DFT results

Q: What does HSE06 give for Ag2Cu4As2Se3S5 in Cm?
A: The calculated bandgap is 0.96 eV.

Q: What does HSE06 give for Na2LaYTeS3 in Pm, no. 6?
A: The calculated bandgap is 2.22 eV.

Q: What does HSE06 give for ZnCd2Te3 in Cmc21?
A: The calculated bandgap is 1.73 eV.

Q: What does TASK give for a (0001) film of Au2Ag3 (about 12 Å thick ({111} on the underlying cubic axes))?
A: The calculated bandgap is 0.00 eV.